DFT results

Formula, Space group, Method, Orbital magnetic moment of vanadium with spins along [0.43 −0.07 1] [Bohr magnetons], Orbital magnetic moment of vanadium with spins along [0.66 1 −0.31] [Bohr magnetons]
InV(BF4)F2, P1, r2SCAN with spin–orbit coupling, -0.029, -0.029